Within LDA, the Y2Ge3(001) surface in Immm, No. 71 (8.3 Å film) is found to have a density of states within about 0.2 eV of the Fermi level of 0.647 states/eV per atom.
The (010) surface of Hf2TiN in Immm (6.1 Å film) was studied in HSE06, where its density of states within about 0.2 eV of the Fermi level equals 0.499 states/eV per atom.